Simulation summary

We ran r2SCAN meta-GGA on MnPt₆Sb in P4/mmm, No. 123 and found that its mean Bader basin volume (Mn) is 9.7 Å³, its mean Bader basin volume (Pt) is 17.0 Å³ and its mean Bader basin volume (Sb) is 14.9 Å³.
We ran r2SCAN meta-GGA on MoFe₁₄Al in Cmmm, No. 65 and found that its states at the Fermi level is 0.56 per eV per atom.
We ran r²SCAN+rVV10 on K2SiO2(OH)2·5H2O in P21 and found that its hole mass (along a) is 5.1 m_e and its hole mass (along b) is 20 m_e.
We ran r²SCAN+rVV10 on Ca10Bi4O3 in I4/mmm and found that its interband ε2 (0.5 eV) is 31, its interband ε2 (0.75 eV) is 13, its interband ε2 (1 eV) is 9.3, its interband ε2 (1.25 eV) is 4.2, its interband ε2 (1.5 eV) is 2.1 and its interband ε2 (2 eV) is 0.58.
When La₂ThRe₂N₆ in I4/mmm, No. 139 is calculated with r2SCAN meta-GGA, the interband ε2 (0.5 eV) is 15, the interband ε2 (0.75 eV) is 7.6, the interband ε2 (1 eV) is 5.8, the interband ε2 (1.25 eV) is 7.8, the interband ε2 (1.5 eV) is 11 and the interband ε2 (2 eV) is 4.4.
When Er₃BeCrS₇ in P6₃, No. 173 is calculated with r2SCAN meta-GGA, the nearest neighbours (Be–S) is 2.10 Å, the nearest neighbours (Cr–S) is 2.39 Å and the nearest neighbours (Er–S) is 2.64 Å.
When Sc4Bi3Sb in P2/c is calculated with r²SCAN+rVV10, the resistivity times mean free path along worst axis is 56.0 ×10⁻¹⁶ Ω m².
When SrBi₂Cu₂O₄Te₂ in I4/mmm, No. 139 is calculated with r²SCAN+rVV10, the volume is 20 Å³/atom.
We ran r2SCAN meta-GGA on ordered Mg₀.₅Zn₀.₅Au₂Al in R3̄m, No. 166 and found that its calculated band gap is 0.0 eV.
When La2CuZrO6 in P21/m is calculated with r2SCAN meta-GGA, the hole mass (along c) is 0.88 m_e, the hole mass (normal to the bc plane) is 3.8 m_e and the hole mass (along b) is 4.3 m_e.
We ran r2SCAN meta-GGA on Sc₄GeAsS₂ in P2/m, No. 10 and found that its states at the Fermi level per eV per atom of its element (Sc 3d) is 0.38, its states at the Fermi level per eV per atom of its element (Ge 4s) is 0.001, its states at the Fermi level per eV per atom of its element (Ge 4p) is 0.097, its states at the Fermi level per eV per atom of its element (As 4s) is 0.002, its states at the Fermi level per eV per atom of its element (As 4p) is 0.060 and its states at the Fermi level per eV per atom of its element (S 3p) is 0.042.
We ran r²SCAN+rVV10 on (H₃O)UO₂(HSeO₃)(SeO₄) in P2₁/c, No. 14 and found that its hole mass (along b) is 8.2 m_e, its hole mass (at 17° from the normal to the bc plane) is 11 m_e and its hole mass (at 17° from c) is 34 m_e.
When C7H6AgF3N4O3S in P21 is calculated with r²SCAN+rVV10, the mean Bader charge (F) is -0.68 e.
When gamma-brass Ag₅Cd₈ is calculated with r2SCAN meta-GGA, the formation energy is -0.1 eV/atom. Measurements on it find a formation enthalpy of -76.1 kJ/mol (298 K).
When Y₂Co₂Ru in C2/c, No. 15 is calculated with r2SCAN meta-GGA, the electrons per atom (filled shells, Y 4d) is 2.1, the band centre from the Fermi level (filled shells, Y 4d) is -2.18 eV, the electrons per atom (filled shells, Co 3d) is 7.8, the band centre from the Fermi level (filled shells, Co 3d) is -2.28 eV, the electrons per atom (filled shells, Ru 4d) is 7.5 and the band centre from the Fermi level (filled shells, Ru 4d) is -2.33 eV.
We ran r²SCAN+U+rVV10 on Ag₆NiCl₁₂ in R3̄, No. 148 and found that its states at the Fermi level per eV per atom of its element (Ag 4d) is 0.50, its states at the Fermi level per eV per atom of its element (Ni 3d) is 0.13 and its states at the Fermi level per eV per atom of its element (Cl 3p) is 0.44.
When Ba₄BiAsO in Cmcm, No. 63 is calculated with r²SCAN+rVV10, the electrons per atom (filled shells, Ba 5p) is 5.9, the band centre from the valence band top (filled shells, Ba 5p) is -13.35 eV, the electrons per atom (filled shells, Bi 6s) is 1.8, the band centre from the valence band top (filled shells, Bi 6s) is -9.41 eV, the electrons per atom (filled shells, Bi 6p) is 4.8 and the band centre from the valence band top (filled shells, Bi 6p) is -0.93 eV.
When LuNiF6 in C2/m is calculated with r²SCAN+U, the other spins edge below the valence band top is 0.81 eV and the other spins edge above the conduction band bottom is 1.61 eV.
When Ag₂ZnSiTe₄ in I4̄2m, No. 121 is calculated with r²SCAN+rVV10, the mean Bader basin volume (Ag) is 24.7 Å³, the mean Bader basin volume (Zn) is 17.6 Å³, the mean Bader basin volume (Si) is 16.9 Å³ and the mean Bader basin volume (Te) is 37.9 Å³.
When VNiRuGa in I4̄m2, No. 119 is calculated with r2SCAN meta-GGA, the shear modulus is 80.1 GPa, the Young's modulus is 215 GPa, the Poisson ratio is 0.34, the density is 9.19 g/cm³, the hydrostatic bulk modulus is 228 GPa and the universal anisotropy index is 1.3.
We ran r2SCAN meta-GGA on Hf₈C₄ON₃ in R3̄m, No. 166 and found that its nearest neighbours (Hf–C) is 2.23 Å, its nearest neighbours (Hf–N) is 2.31 Å and its nearest neighbours (Hf–O) is 2.36 Å.
We ran r2SCAN meta-GGA on Ta₅RuPt₄ in P4/mmm, No. 123 and found that its electrons per atom (filled shells, Ta 5d) is 4.0, its band centre from the Fermi level (filled shells, Ta 5d) is -2.76 eV, its electrons per atom (filled shells, Ru 4d) is 7.3, its band centre from the Fermi level (filled shells, Ru 4d) is -2.70 eV, its electrons per atom (filled shells, Pt 5d) is 8.8 and its band centre from the Fermi level (filled shells, Pt 5d) is -4.39 eV.
When ordered MgTe₀.₇₅S₀.₂₅ in Pmm2, No. 25 is calculated with r²SCAN+rVV10, the electrons per atom (filled shells, Te 5s) is 1.9, the band centre from the valence band top (filled shells, Te 5s) is -10.08 eV, the electrons per atom (filled shells, Te 5p) is 5.3, the band centre from the valence band top (filled shells, Te 5p) is -1.57 eV, the electrons per atom (filled shells, S 3p) is 5.4 and the band centre from the valence band top (filled shells, S 3p) is -2.70 eV.
When Nb₅Mo₄Cr in P4/mmm, No. 123 is calculated with r2SCAN meta-GGA, the nearest neighbours (Nb–Cr) is 2.73 Å and the nearest neighbours (Nb–Mo) is 2.77 Å.
We ran r²SCAN+rVV10 on LaRuSb2 in P4/nmm and found that its resistivity times mean free path along worst axis is 44.3 ×10⁻¹⁶ Ω m².
When CrMoF₆ in R3̄, No. 148 is calculated with r²SCAN+U, the bulk over shear modulus is 1.06, the longitudinal sound speed is 4.16 km/s, the transverse sound speed is 2.69 km/s, the mean sound speed is 2.96 km/s, the Debye temperature is 376 K and the minimum lattice thermal conductivity is 0.97 W/(m K).
We ran r2SCAN meta-GGA on Pd2Si in I4/mmm and found that its elastic constant (C11) is 233 GPa, its elastic constant (C12) is 168 GPa, its elastic constant (C13) is 152 GPa, its elastic constant (C33) is 190 GPa, its elastic constant (C44) is 49.1 GPa and its elastic constant (C66) is 81.8 GPa.
We ran r²SCAN+U on InAlCr2O6 in R3 and found that its hole mass (in the ab plane) is 11 m_e and its hole mass (along c) is 6.0 m_e.
When Cu₃Nb₂O₈ in P1̄, No. 2 is calculated with r2SCAN meta-GGA, the bulk modulus is 118 GPa.
When Sc₄MnRu₃ in I4/mmm, No. 139 is calculated with r2SCAN meta-GGA, the formation energy is -0.5 eV/atom.
When ordered Sc₅As₁.₅P₁.₅ in P6̄2m, No. 189 is calculated with r2SCAN meta-GGA, the plasma frequency is 2.38 eV, the rms Fermi velocity is 2.40 ×10⁵ m/s, the resistivity times mean free path is 22.9 ×10⁻¹⁶ Ω m², the lowest plasma frequency is 2.03 eV, the highest plasma frequency is 2.95 eV and the resistivity times mean free path along best axis is 16.4 ×10⁻¹⁶ Ω m².
We ran r2SCAN meta-GGA on Fr₂NaRh₃F₁₂ in R3̄m, No. 166 and found that its r2SCAN gap without the coupling is 1.52 eV.